Task: estimate the DFT-PBEsol result for a Cd atom occupying an Ag lattice site (Cd_Ag) in Au3Ag2Sn2 (space group C2/m) (1/8 substitution).
Answer: ΔE_sub -0.15 eV

Task: estimate the r2SCAN+rVV10 result for a Li atom occupying a Ti lattice site (Li_Ti) in ramsdellite titanium(IV) oxide (space group Pnma) (1/8 substitution).
Answer: ΔE_sub 10.15 eV

Q: What does DFT (LDA) give for a W atom occupying a Cd lattice site (W_Cd) in orthorhombic cadmium diphosphide (1/8 substitution) (remark: doubtful: it includes the strain energy of another functional's geometry)?
A: The ΔE_sub is 2.51 eV.

Q: What does DFT-PBEsol give for an Ag atom occupying a Zn lattice site (Ag_Zn) in 2H-zinc monoselenide (1/18 substitution)?
A: The ΔE_sub is 1.90 eV.

Task: estimate the DFT-r2SCAN result for As substituting for Ge (site 3 of 3) in Si6Ge5Sn (space group P-4m2) (1 in 20).
Answer: ΔE_sub 0.40 eV

Task: estimate the DFT-PBEsol result for a Pb atom occupying an In lattice site (Pb_In) in Ag7In (space group Fm-3m) (1/4 substitution) (remark: doubtful).
Answer: ΔE_sub 0.81 eV

Task: estimate the DFT-PBEsol result for a Bi atom occupying a Ge lattice site (Bi_Ge) (4-fold site) in Sr2MgRh4Ge3 (space group C222) (1/9 substitution).
Answer: ΔE_sub 0.55 eV

Q: What does r2SCAN+D3(BJ) give for an As atom occupying a Te lattice site (As_Te) (site 2 of 3) in 1T'-tantalum(IV) telluride (1/18 substitution) (remark: doubtful: the cells may differ in a second way, such as a distortion that only some of them made, so their differences needn't come from the stated change)?
A: The ΔE_sub is 0.47 eV.

Q: What does r2SCAN+rVV10 give for Fe substituting for Hf in 1T-HfTe2 (space group P-3m1) (1 in 9)?
A: The ΔE_sub is 3.39 eV.

Q: What does DFT-HSE06 give for a Bi atom occupying a Te lattice site (Bi_Te) (site 3 of 7) in ordered Hg0.125Zn0.875Se0.125Te0.875 (space group Pm) (1/14 substitution) (remark: doubtful: it includes the strain energy of another functional's geometry)?
A: The ΔE_sub is 1.88 eV.

Q: What does DFT-r2SCAN give for a vanadium atom occupying a Ta lattice site (10-fold site) in Ta2Ni3 (space group P4/nmm) (1/16 substitution)?
A: The ΔE_sub is 0.50 eV.

Q: What does AM05 give for a Cd atom occupying a Ca lattice site (Cd_Ca) in Ba2CaBiO6 (space group R-3) (1/4 substitution) (remark: doubtful: it includes the strain energy of another functional's geometry)?
A: The ΔE_sub is 4.26 eV.

Q: What does r2SCAN+SOC give for an Au atom occupying an In lattice site (Au_In) in TiAl3-type Pd3In (space group I4/mmm) (1/8 substitution) (remark: doubtful)?
A: The ΔE_sub is 1.65 eV.

Task: estimate the r2SCAN+SOC result for an As atom occupying a P lattice site (As_P) in Ti4CP2N (space group P-3m1) (1/8 substitution).
Answer: ΔE_sub 0.57 eV

Q: What does DFT-HSE06 give for a Pb atom occupying a Mg lattice site (Pb_Mg) in Mg2LaPd (space group Cmcm) (1/12 substitution)?
A: The ΔE_sub is -0.59 eV.

Q: What does TM give for an Ag atom occupying a Pd lattice site (Ag_Pd) in TaPdCu4 (space group F-43m) (1/4 substitution)?
A: The ΔE_sub is 1.14 eV.